First-principles data

r²SCAN predicts that TiAl [P4/mmm, no. 123] (L10 structure, in uniaxial strain normal to (001), lateral lattice held) (remark: run without spin, though a magnetic state lies lower at the highest stress) has a Cauchy stress at 1.2% tensile strain of 2.18 GPa and a Cauchy stress at 3% tensile strain of 5.29 GPa.
r²SCAN predicts that an O atom (bonded to 2 In and 2 Zn; 3.67 Å from the defect) at interstitial H (charge -1; as a hydroxyl; nearest metals Zn at 2.3 Å, Zn at 2.4 Å, Zn at 2.5 Å, In at 2.9 Å and Zn at 2.9 Å) in amorphous mixed oxide of indium, gallium and zinc in the atomic proportions 5:1:6 (remark: not checked against measurements; a learned potential made the glass; it may ionize in a larger cell; metals trap two of the electrons, and in HSE06 such forms are almost never as stable as charge +1; includes a lasting rearrangement of the glass; without the cell's charged background, about 0.2 eV higher per unit of positive charge; with the core hole its sign may differ) has an initial-state O 1s core-level binding energy shift relative to the O average in the defect-free film of -0.01 eV and a ΔEB(O 1s, initial state) with respect to the same site in the defect-free cell of -0.17 eV.